Simulation summary

* Sc4RuIr2Sn in R-3m: r2SCAN plasma frequency 3.54 eV, root-mean-square Fermi velocity 5.40 ×10⁵ m/s, ρ0 × λ 22.4 ×10⁻¹⁶ Ω m², ωp,min 3.50 eV, ωp,max 3.55 eV, ρ × λ (best axis) 22.1 ×10⁻¹⁶ Ω m²
* Cs2BaHgSb2 in Pmc21: r2SCAN+rVV10 V/N 40.5 Å^3/atom
* Rb4CdBr6 in R-3c: r2SCAN+rVV10 effective mass of electrons 0.46 mₑ
* YGaSi in Imma: r2SCAN ε1 at 633 nm -2.8, Im(ε) at 633 nm 24